Computed values

With r2SCAN with semicore states, we obtain for an O atom (bonded to 2 Ga and 2 Zn at 1.89 to 2.18 Å) in amorphous In-Ga-Zn oxide (In:Ga:Zn = 1:2:1) (defect-free, quenched sample 8) (remark: such values missed their lab check; a learned potential made the glass) a NQCC C_Q for ¹⁷O of 2.82 MHz.
With DFT-r2SCAN, we obtain for Al₃Ni₂ (P3̄m1) (D513 structure, in shear on (11-20) along [0001], other stresses relaxed) (remark: the indices depend on the axes' setting, which may be turned 180° about c from the usual one) a linear-elastic shear modulus of 103 GPa.
With LAK on r2SCAN geometries, we obtain for an O atom (bonded to 2 Ga and 1 Zn at 1.84 to 1.97 Å) in amorphous Ga-Zn-O with Ga:Zn = 1:1 (defect-free, quenched sample 6) (remark: such values missed their lab check; a learned potential made the glass; the sign means little, as η is near 1) a NQCC C_Q for ¹⁷O of 3.59 MHz.
Calculations on the reaction ZrI2* + F* + HI(g) → ZrI3* + HF(g) at a top Zr atom (originally bonded to 6 F) on (1̄11)-oriented β-ZrF₄ surface (1.80 nm² cell) with rev-vdW-DF2//r2SCAN+rVV10 (remark: not checked against measurements) yield an energy change on ligand uptake of 0.60 eV.